Calculated properties

a-MgAl₂O₄, one Ne atom by transition-state theory on rev-vdW-DF2 on r2SCAN+rVV10 geometries (remark: not checked against measurements; a learned potential made the glass; uncertain by an order of magnitude or more; a real film may be far more permeable) => log10 of the permeability in mol/(m s Pa) (dilute gas, 25 °C, median over 5 cells) -57.2, log10 of the permeability in mol/(m s Pa) (dilute gas, 200 °C, median over 5 cells) -41.3, log10 of the permeability in mol/(m s Pa) (dilute gas, 400 °C, median over 5 cells) -33.2
a-SiC:H with 42 at.% H (modeled as Si₄₀C₄₄H₆₀), reaction Si-H + H2S → Si-SH + H2 of one molecule with one Si-H bond, for one typical Si–H bond of length 1.51 Å, with Si bound to 1 H and 3 C and the departing H bound to 1 Si by r2SCAN+rVV10 (remark: this method missed its lab check on reaction energies; the glass is a bond-switching model) => free energy of reaction (each gas at 1 bar, with the by-product removed to the gas, 25 °C) 0.65 eV, free energy of reaction (each gas at 1 bar, with the by-product removed to the gas, 400 °C) 0.81 eV, free energy of reaction (each gas at 1 bar, with the by-product removed to the gas, 900 °C) 0.97 eV
diamond-cubic germanium (space group Fd3̄m, #227), F interstitial next to In at a substitutional site, at the measured lattice, charge 0, atom: Ge with 1 F at 1.85 Å and 3 Ge at 2.42 to 2.43 Å, 1.8 Å from the defect by PBEsol ΔSCF on r2SCAN geometries (remark: such values missed their lab check; one k-point can split like atoms by about 0.3 eV) => core-level Ge 2p binding-energy shift (relative to the perfect crystal) 0.56 eV
hydroxylated (1̄11) face of monoclinic-phase ZrO₂ bearing 4.5 bridging OH groups per square nanometer, C atom (bonded to H and 2 N; C-N 1.33 to 1.34 Å) of intact adsorbed 1,2,4-triazole, adsorbate coverage of 0.75 per nm² by r2SCAN ΔSCF on r2SCAN+rVV10 geometries (remark: its lab check passed, but had no case like this) => core-level C 1s binding energy (from the vacuum level of the adsorbate-free surface, calibrated to one measured line) 291.78 eV
transition state in the aqueous oxidation of the Ge-H bond of GeH(SiH3)2-H (a cluster model of SiGe) by H2O2 with HF, 3 further explicit waters, etchant at 1 mol/L, its parts already together, one-step oxidation; at this point: Ge-O forms, H-O forms, Ge-H breaks, O-O breaks and H transfer by B3LYP-D4/C-PCM => Ge-H distance (bond to the leaving group) 1.649 Å, magnitude of the imaginary frequency 966 cm-1, Ge-O distance (forming bond) 2.979 Å, angle between the forming bond and the bond to the leaving group 9 degrees
bilayer of MoSiGeN4 (N-Si-N-Mo-N-Ge-N from the bottom) on MoSi2N4 sliding from AbBcBbA BcCaCcB to AbBcBbA CaAbAaC stacking, registry given bottom first, anions in caps, strained to a shared lattice constant a by DFT-LDA (remark: not checked against measurements) => lattice constant 2.902 Å, change in the electrostatic potential step (vacuum above minus below) -300.1 mV, switchable 2D polarization (half the magnitude of the change in the vertical dipole per area) 1.328 pC/m, sliding barrier (out of AbBcBbA BcCaCcB stacking) 10.60 meV per unit cell, sliding barrier per area (out of AbBcBbA BcCaCcB stacking) 1.453 meV/Å², sliding barrier (out of AbBcBbA CaAbAaC stacking) 10.58 meV per unit cell
one Cl atom on free-standing graphene with one divacancy (V2), at the penetration transition state by HSE06-D3(BJ) on r2SCAN+rVV10 geometries (remark: bonds of the sheet break open) => net spin moment 1 μB
gas-phase proton-transfer reaction W(NH₂)Cl₅ + NH₃ → W(NH₂)₂Cl₄ + HCl by PBE0-D3(BJ)//ωB97X-D3(BJ) (remark: the same calculation in ωB97M-V missed its lab check on transition metals' reaction enthalpies) => reaction enthalpy at 298 K -1.5 kJ/mol
gaseous Pt(OAc)2, name: bis(acetato)platinum by binary-encounter-Bethe (BEB) theory on G0W0 levels//ωB97X-D3(BJ) (remark: not checked against measurements) => peak total electron-impact ionization cross section 22.7 Å², electron energy at the peak of the ionization cross section 84 eV
NbN (space group P-6m2), Ag on Nb's site, rich limits set by the pure elements or spontaneous vacancies, ignoring other compounds by RPBE on r2SCAN geometries (remark: not checked against measurements) => solution energy (Nb-rich, Ag from bulk Ag) 4.77 eV, solution energy (N-rich, Ag from bulk Ag) 2.86 eV
trinickel silicide (space group Pm3̄m, #221), additional atom of gallium, on a Si site, having kicked out the Si atom by DFT (r2SCAN) => Bader charge of Ga 0.47 e, magnetic moment of Ga 0 μB, relaxation volume 22.3 Å³, shortest Ga-Ni distance 2.37 Å, shortest Ga-Si distance 2.50 Å
diffusion of the pair of substitutional Ge and a vacancy on Si sites along the (211) twin boundary in C11b WSi2 by RPBE (remark: not checked against measurements) => migration barrier (along [1-20]) 1.65 eV, migration barrier (along [21-5]) 1.65 eV, migration barrier in the easiest direction minus the bulk's 0.90 eV